## VTaZrSi$_6$ (P2)
GGA-PBE results
volume: 15 Å³/atom

## TiZrSr$_2$O$_6$ (P4mm)
vdW-DF-C09 results
volume: 13 Å³/atom